Compound  Space group  Case  Theory  Result
orthorhombic AsNbO$_{4}$  Cmmm  on the lattice of SbNbO4  DFT-LDA  mean NN distance 2.042 Å; As-site bond length averaged over the 6 nearest neighbours 2.195 Å
Mn4Ir3RhSi4  Pm  -2.4% uniaxial strain along [010], other dimensions held  GGA-PBE  mean NN distance 2.428 Å; shortest Ir nearest-neighbour distance 2.334 Å; longest Ir bond length in the first coordination shell 2.442 Å